First-principles data

Task: estimate the r²SCAN result for triclinic intermetallic WTa2 (No. 2) (remark: without LO-TO splitting).
Answer: highest Γ-point phonon frequency 184 cm⁻¹

Task: estimate the r²SCAN+D3(BJ) result for monoclinic Br7 Ca2 I1 Pb2 (No. 8).
Answer: electron effective mass 0.66 m0

Q: What does RPA@r²SCAN give for rhombohedral B1 Nb1 S1 (No. 166)?
A: The formation energy is -1.1 eV atom⁻¹.

Q: What does RS-DDH+SOC give for orthorhombic lanthanum bismuth scandium oxide (LaBiSc2O6) (No. 44)?
A: The theoretical band gap E_g is 3.9 eV.

Task: estimate the HSE result for monoclinic sodium nickel zinc oxide (Na2NiZnO4) (No. 10) (remark: without LO-TO splitting).
Answer: highest Γ-point phonon frequency 596 cm⁻¹

Q: What does MS1 give for cubic intermetallic HfPtCuIn (No. 216)?
A: The volume per atom is 17 Å3/atom.

Task: estimate the BEEF-vdW result for monoclinic platinum germanide (Pt5Ge) (No. 12).
Answer: theoretical band gap E_g 0.0 eV

Q: What does HSE give for rhombohedral sodium strontium phosphide (Na4SrP2) (No. 166)?
A: The crystal density is 2.410 g cm⁻³, the mean nearest-neighbour (NN) spacing is 2.914 Å, the a-axis lattice constant is 4.829 Å, the lattice constant c is 24.71 Å and the ⟨d_NN⟩ (Sr site, 14-fold coordination) is 3.380 Å.